Computed values

crystal  space group  case  method  result
MoCr  Fd-3m, #227  (110) surface plane, 8.5 Å film  PBEsol  surface energy 3.21 J/m²
Ga2Sn2Bi  I4/mmm, #139  (101) surface plane, 7.5 Å film  WC  work function 3.84 eV